Simulation summary

At the HSE06-D3//r²SCAN+rVV10 level, atomic Cl adsorbed on amorphous SiO2 with 4.1 F per nm² (at an adsorbate coverage of 0.69 per square nanometre) (remark: not checked against measurements; one small patch, and a learned potential made the glass; the surface is metastable, as it has a lower form) shows an adsorbate binding energy Eb (more negative = stronger binding) of -0.32 eV and a binding energy relative to ½ Cl2 (negative = more stable than ½ Cl2) of 0.99 eV.

According to ωB97M-V//r²SCAN+rVV10, BuSH adsorbed on hydroxylated monoclinic ZrO2(-111), with 4.5 bridging OH per nm² (undissociated, 0.75 molecules/nm²) (remark: not checked against measurements; at best metastable, as a reacted form is lower in r2SCAN+rVV10; a bond of the surface opens) has an adsorbate binding energy Eb (more negative = stronger binding) of -1.06 eV.

At the optB88-vdW//rev-vdW-DF2 level, CO adsorbed on Mo(110) (remark: the same calculation in rev-vdW-DF2 missed its lab check) shows an adsorption energy ΔE_ads (exothermic negative) of -1.91 eV and a ΔE_form with CH4, H2O and H2 gases as the energy reference of 0.72 eV.

According to vdW-DF2, tBuCOOH adsorbed on TiN(111), with a full layer of NH in the places of the next N (undissociated, 1.08 molecules/nm²) (remark: not checked against measurements; an idealized termination) has an adsorbate binding energy Eb (more negative = stronger binding) of -0.48 eV.

At the r²SCAN+rVV10//rev-vdW-DF2 level, SiF3N(CH3)2 adsorbed on the Co/Si-terminated CoSi(100) surface (remark: the same calculation in rev-vdW-DF2 missed its lab check; the slab's lower magnetic state isn't used) shows an adsorption energy ΔE_ads (exothermic negative) of -1.10 eV and a formation energy relative to CH4(g), NH3(g), SiH4(g), HF(g) and H2(g) of -3.75 eV.

At the RPA@PBEsol//r²SCAN+rVV10 level, H2O adsorbed on GaN(0001), with OH on three in four of the top Ga atoms and H2O on the rest (undissociated, 0.95 molecules/nm²) (remark: not checked against measurements; the slab has an unscreened polarization field; the surface is metastable, as it has a lower form; a bond of the surface opens) shows an adsorbate binding energy Eb (more negative = stronger binding) of -0.54 eV.

At the rev-vdW-DF2 level, SiMe3(OH) adsorbed on bare W(110) (undissociated, 0.88 molecules/nm²) (remark: the same calculation in r2SCAN+rVV10 missed its lab check) shows an adsorbate binding energy Eb (more negative = stronger binding) of -1.06 eV.

According to rev-vdW-DF2, SiMe3(OMe) adsorbed on bare NiSi(010), in the setting Pnma, whose b is the shortest axis (undissociated, 0.89 molecules/nm²) (remark: not checked against measurements; may include a relaxation of the slab itself; the thin slab distorts; the surface is metastable, as it has a lower form) has an adsorbate binding energy Eb (more negative = stronger binding) of -0.90 eV.

According to r²SCAN+rVV10, Ti(NMe2)4 adsorbed on Si0.5Ge0.5(100)-(2×1), with one Cl on each dimer atom (undissociated, 0.82 molecules/nm²) (remark: not checked against measurements; the gap nearly closes, so it's sensitive to the cell and method; one random arrangement of the alloy; at best metastable, as a reacted form is lower in r2SCAN+rVV10) has an adsorbate binding energy Eb (more negative = stronger binding) of -0.61 eV.

At the r²SCAN+rVV10 level, SiMe3Cl adsorbed on β-Si3N4(0001) with 6.0 F and 6.0 NH per nm² (coverage 0.67 per nm², intact) (remark: not checked against measurements) shows an adsorbate binding energy Eb (more negative = stronger binding) of -0.46 eV.

According to ωB97M-V//r²SCAN+rVV10, HfCl4 adsorbed on bare Ge(100), with buckled dimers (p(2×2)) (coverage 0.78 per nm², intact) (remark: the same calculation in r2SCAN+rVV10 missed its lab check) has an adsorbate binding energy Eb (more negative = stronger binding) of -1.39 eV.

At the optB88-vdW//rev-vdW-DF2 level, SiBr3CH3 adsorbed on Mo/Si-terminated tetragonal MoSi2(110) (remark: the same calculation in rev-vdW-DF2 missed its lab check) shows an adsorption energy ΔE_ads (exothermic negative) of -2.33 eV and an E_form using CH4, SiH4, HBr and H2 gases as references of -4.65 eV.

At the rev-vdW-DF2//r²SCAN+rVV10 level, MoOCl4 on hydroxylated monoclinic HfO2(-111) with 2.3 terminal and 2.3 bridging OH per nm² (undissociated, 0.76 molecules/nm²) (remark: not checked against measurements; partly dissociated, with a bond stretched by over 18%; a bond of the surface opens) shows an adsorbate binding energy Eb (more negative = stronger binding) of -2.14 eV.

According to r²SCAN+rVV10, ZrCl4/Cu(111), clean surface (undissociated, 1.14 molecules/nm²) (remark: this method missed its lab check) has an adsorbate binding energy Eb (more negative = stronger binding) of -1.39 eV.

At the RPBE//rev-vdW-DF2 level, SiH2F2 adsorbed on the Si-terminated Mo3Si(110) surface (remark: the same calculation in rev-vdW-DF2 missed its lab check) shows an adsorption energy ΔE_ads (exothermic negative) of -0.87 eV and a ΔE_form with HF, SiH4 and H2 gases as the energy reference of -3.09 eV.

At the ωB97M-V//r²SCAN+rVV10 level, SiMe3(OEt) adsorbed on hydroxylated anatase TiO2(001), with 4.7 terminal OH per nm² (undissociated, 0.78 molecules/nm²) (remark: not checked against measurements; the real surface's reconstruction is left out) shows an adsorbate binding energy Eb (more negative = stronger binding) of -0.91 eV.

According to rev-vdW-DF2, CH3OH adsorbed on Ir(111) precovered with 7.8 Cl per nm² (1.03 nm² cell) (remark: this method missed its lab check on clean surfaces; the layer rearranges into a higher form than its reference, and a lower one may exist; the search may have missed a lower arrangement of the layer) has an adsorption energy ΔE_ads (exothermic negative) of -0.60 eV and a ΔΔE_ads vs. clean surface (positive = weaker binding) of 0.10 eV.

At the rev-vdW-DF2//r²SCAN+rVV10 level, Mo(CO)6 adsorbed on Si(110), with one H on each top Si atom (coverage 0.80 per nm², intact) (remark: not checked against measurements) shows an adsorbate binding energy Eb (more negative = stronger binding) of -0.30 eV.

According to r²SCAN+rVV10//rev-vdW-DF2, N2 adsorbed on the Al-terminated Al3Ti(110) surface (remark: the same calculation in rev-vdW-DF2 missed its lab check) has an adsorption energy ΔE_ads (exothermic negative) of -0.68 eV and a formation energy relative to NH3(g) and H2(g) of 1.31 eV.

At the r²SCAN+rVV10 level, (benzene)(1,3-cyclohexadiene)ruthenium adsorbed on bare Ru(0001) (undissociated, 0.99 molecules/nm²) (remark: this method missed its lab check; partly dissociated, with a bond stretched by over 18%; at best metastable, as a reacted form is lower in r2SCAN+rVV10) shows an adsorbate binding energy Eb (more negative = stronger binding) of -2.61 eV.

According to RPA+rSE@PBEsol//r²SCAN+rVV10, AlMe3 adsorbed on amorphous Al2O3 with 7.2 F per nm² (coverage 0.90 per nm², intact) (remark: not checked against measurements; partly dissociated, with a bond stretched by over 18%; one small patch, and a learned potential made the glass; counts from the monomer, though the vapour can be largely dimers; the surface is metastable, as it has a lower form; at best metastable, as a reacted form is lower in r2SCAN+rVV10; a bond of the surface opens) has an adsorbate binding energy Eb (more negative = stronger binding) of -1.33 eV.

According to RPBE//rev-vdW-DF2, BH2Cl adsorbed on Ni(111) (remark: the same calculation in rev-vdW-DF2 missed its lab check) has an adsorption energy ΔE_ads (exothermic negative) of -1.05 eV and a ΔE_form with BH3, HCl and H2 gases as the energy reference of -1.93 eV.

At the r²SCAN+rVV10//rev-vdW-DF2 level, Rh(acac)3 adsorbed on Rh(111) precovered with 2.5 CH3 per nm² (1.57 nm² cell, acac: acetylacetonate) (remark: the same calculation in rev-vdW-DF2 missed its lab check on clean surfaces; the search may have missed a lower arrangement of the layer; the slab's lower magnetic state isn't used) shows an adsorption energy ΔE_ads (exothermic negative) of -2.86 eV and a ΔΔE_ads vs. clean surface (positive = weaker binding) of 0.42 eV.

At the RPBE-D3//r²SCAN+rVV10 level, atomic N adsorbed on bare bixbyite In2O3(111) (at an adsorbate coverage of 0.56 per square nanometre) (remark: not checked against measurements; the gap nearly closes, so it's sensitive to the cell and method; a bond of the surface opens) shows an adsorbate binding energy Eb (more negative = stronger binding) of -2.29 eV and a binding energy relative to ½ N2 (negative = more stable than ½ N2) of 2.77 eV.